Simulation summary

GGA-PBEsol gives HfNbSi in No. 156 (at the lattice parameters of HfMoSi) an in-plane ρλ product of 10.26 10⁻¹⁶ Ω m² and a ρλ figure of merit for c-axis transport of 16.24 10⁻¹⁶ Ω m². r²SCAN predicts that AlB2-type niobium diboride has an in-plane ρλ product of 6.113 10⁻¹⁶ Ω m² and a ρλ figure of merit for c-axis transport of 5.855 10⁻¹⁶ Ω m². optB88-vdW gives metallic lithium (Li) in No. 229 (-4.5% equibiaxial strain in (001)) an in-plane ρλ product of 9.364 10⁻¹⁶ Ω m², a ρλ figure of merit for c-axis transport of 9.397 10⁻¹⁶ Ω m², an elastic strain energy of -0.072 meV/atom and an average in-plane stress (tensile positive) of 0.167 GPa. GGA-PBEsol predicts that RuCu in No. 187 has an in-plane ρλ product of 4.154 10⁻¹⁶ Ω m² and a ρλ figure of merit for c-axis transport of 5.857 10⁻¹⁶ Ω m². GGA-PBEsol predicts that TiAgIn₂ in No. 156 has an in-plane ρλ product of 16.13 10⁻¹⁶ Ω m² and a ρλ figure of merit for c-axis transport of 50.81 10⁻¹⁶ Ω m². GGA-PBEsol gives B1 yttrium monoselenide (-2% equibiaxial strain in (001)) an in-plane ρλ product of 9.998 10⁻¹⁶ Ω m², a ρλ figure of merit for c-axis transport of 10.49 10⁻¹⁶ Ω m², an elastic strain energy of 15.18 meV/atom and an average in-plane stress (tensile positive) of -5.537 GPa. GGA-PBEsol gives B1 hafnium mononitride (uniaxially strained by +3% along [001]) an in-plane ρλ product of 6.455 10⁻¹⁶ Ω m², a ρλ figure of merit for c-axis transport of 6.976 10⁻¹⁶ Ω m², an elastic strain energy of 16.79 meV/atom and a uniaxial normal stress (compression negative) of 15.13 GPa. r²SCAN gives white tin (tin) (+4.5% (001) biaxial strain, out-of-plane dimension fixed) an in-plane ρλ product of 8.283 10⁻¹⁶ Ω m², a ρλ figure of merit for c-axis transport of 10.02 10⁻¹⁶ Ω m², an elastic strain energy of 38.29 meV/atom and an average in-plane stress (tensile positive) of 4.419 GPa. GGA-PBEsol predicts that body-centered cubic tantalum metal (-0.5% equibiaxial strain in (001)) has an in-plane ρλ product of 4.075 10⁻¹⁶ Ω m², a ρλ figure of merit for c-axis transport of 4.201 10⁻¹⁶ Ω m², an elastic strain energy of 0.732 meV/atom and an average in-plane stress (tensile positive) of -1.282 GPa. r²SCAN gives Hf₂Au in No. 139 an in-plane ρλ product of 19.39 10⁻¹⁶ Ω m² and a ρλ figure of merit for c-axis transport of 31.68 10⁻¹⁶ Ω m². r²SCAN predicts that rock salt lanthanum monosulfide in No. 225 (-2% equibiaxial strain in (001)) has an in-plane ρλ product of 10.86 10⁻¹⁶ Ω m², a ρλ figure of merit for c-axis transport of 11.88 10⁻¹⁶ Ω m², an elastic strain energy of 15.33 meV/atom and an average in-plane stress (tensile positive) of -5.057 GPa. GGA-PBEsol predicts that AlCu in No. 166 has an in-plane ρλ product of 6.663 10⁻¹⁶ Ω m² and a ρλ figure of merit for c-axis transport of 10.21 10⁻¹⁶ Ω m².